Computed values

crystal	theory	remark	thermochemical threshold energy at 0 K [eV]
the gas-phase dissociative electron attachment e⁻ + TiFCl2 → TiCl2 + F⁻	ωB97M-V//ωB97X-D3(BJ)	not checked against measurements	2.64